DFT results

SrRh2Zn (space group R-3m, rhombohedral); PET-MAD-S 1.6 (machine-learned potential); lowest q = 0 optical phonon frequency ν_opt (minus sign if imaginary): 61.50 cm⁻¹
Sc8InS4 (space group I4/m, tetragonal), neutral Sc monovacancy (V(Sc)) (site 1 of 2), 26-atom cell, from the pure elements; DFT (PBEsol); formation enthalpy: 2.01 eV